First-principles data

formula & system & method & remark & Zn 2p3/2 core-level shift with respect to the substrate line [eV] \\
\hline
hydroxylated wurtzite ZnO(0001) (5.6 bridging OH/nm²) & surface Zn atom (bonded to 3 O, and to O of the adsorbate; 1.4 Å below the adsorbate-free surface's top heavy atom; one of 2 alike) beside intact adsorbed Mo(CO)6, θ = 0.92 nm⁻² & HSE06 ΔSCF on r²SCAN+rVV10 geometries & its lab check passed, but had no case like this; the slab has an unscreened polarization field; the slab's own field lowers the top's lines by roughly 0.2 eV against the substrate's; a bond of the surface opens & 0.23 \\